Calculated properties

## Pb$_{3}$Si$_{3}$Ge$_{2}$ (Pmm2)
r2SCAN+rVV10 results
remark: doubtful: it includes the strain energy of another functional's geometry
energy of mixing ΔE$_{mix}$ (reference states: Pb$_{3}$Ge$_{5}$ and Pb$_{3}$Si$_{5}$, both in space group Pmm2): 19.46 meV per atom